DFT results

r²SCAN, from the Fermi surface run on CaMg2Pt2 in I4/mmm finished: average Drude plasma frequency = 5.43 eV
DFT (r2SCAN) run on LaCu3Al2 in Cmmm finished: resistivity ρ at 300 K = 15.9 μΩ cm
G0W0 with spin-orbit coupling run on thallium(I) phosphate in P-3 finished: calculated bandgap = 4.05 eV
DFT (r2SCAN) run on PaScOs2 in Fm-3m finished: cell volume per atom = 18.7 Å³ per atom
DFT (r2SCAN) run on KCo2P2 in I4/mmm finished: phonon-limited resistivity at 300 K along the most conductive direction (r2SCAN) = 12.13 μΩ cm, maximum-to-minimum directional resistivity ratio from the r²SCAN functional = 18.52, Ziman resistivity ρe-ph at T = 77 K (r²SCAN) = 1.79 μΩ cm, r2SCAN phonon-limited TCR at 300 K = 0.40 % per K, τ_Drude (300 K, r2SCAN) = 25.0 fs, plasma energy ħω_p (r2SCAN) = 3.32 eV
r²SCAN+rVV10 run on CdHf2N3 in R-3m finished: magnetic moment = 0.00 Bohr magnetons per atom
DFT (r2SCAN) run on LiMg2Pt2Sb2 in P-4m2 finished: magnetic moment = 0.00 Bohr magnetons per atom
DFT (r2SCAN) run on Sc3Zr2Si3 in P63/mcm finished: cell volume per atom = 19.6 Å³ per atom
DFT (r2SCAN) run on RbTaO2(OH)2 in P31m finished: formation energy per atom = -2.17 eV atom⁻¹
DFT (r2SCAN) run on Na2ZrTeO6 in P21/c finished: highest hole effective mass in any crystal direction = 5.16 m0, separation ΔE between the top valence band and the next lower band at the hole band edge = 0.02 eV, minimum energy separation to the next conduction band for states near the CBM = 0.00 eV, closest approach in energy of the top valence band to the next lower band around the VBM = 0.00 eV, absolute CBM offset between spin channels = 0.00 eV, magnitude of the exchange splitting of the valence band edge = 0.00 eV
DFT (r2SCAN) run on AuSb4 in R-3m finished: hyperbolic bandwidth = 0.00 eV, C* value in CIELAB colour space = 0.00, L* value = 90, colour coordinate a* = 0.00, color coordinate b* = 0.00, minimum principal-axis plasma energy ħω_p,min = 4.20 eV
DFT (r2SCAN) run on GaSeI in Pmn21 finished: average electron effective mass = 0.29 m0